Simulation summary

Crystal, System, Functional, Remark, C_Q (e²qQ/h) of ¹⁷O [MHz], η (EFG)
InGaZnO4 in a low-density amorphous state at 5.24 g/cm³, "O atom (bonded to 1 In, 1 Ga and 2 Zn at 1.87 to 2.09 Å), defect-free, quenched sample 6", r2SCAN, such values missed their lab check; a learned potential made the glass, 3.24, 0.18